Computed values

HSE06 hybrid DFT run on Cs2LiRhF6 in Fm-3m finished: calculated energy gap = 4.4 eV
DFT-LDA run on triclinic C12H4F4Br2O2 in P-1, No. 2 finished: harmonic average of the effective mass of holes over crystal directions = 2.436 mₑ
PET-MAD-S 1.6 (machine-learned potential) run on tetragonal Sr2TaO4 (strontium tantalum oxide) in I4/mmm, No. 139, +1.5% uniaxial strain along [100] finished: average volume per atom = 15 Å3/atom
rMS-RPBEl run on CsInSe in P4/nmm finished: E_form = -0.5 eV atom⁻¹
MS1 run on trigonal CrTi2SiC4 in P3m1, No. 156 finished: magnetization M = 0.2 μB/atom
MACE-MPA-0 (machine-learned potential) run on trigonal CuAg2In2 intermetallic in P-3m1, No. 164 (remark: without LO-TO splitting) finished: ω_max(Γ) = 150 cm⁻¹
AM05 run on monoclinic Cu2SiSe3 in Cc, No. 9 finished: calculated energy gap = 0.5 eV
PET-OMat-S (machine-learned potential) run on monoclinic Fe2CoNi3 intermetallic in P2/m, No. 10 finished: average volume per atom = 11 Å3/atom